Calculated properties

Compound & Case & Theory & Lowest q = 0 optical phonon frequency ν_opt (minus sign if imaginary) [cm^-1] \\
\hline
NiAs-type TiAs & -0.8% biaxial strain in the (0001) plane & DFT-PBE & 183.7 \\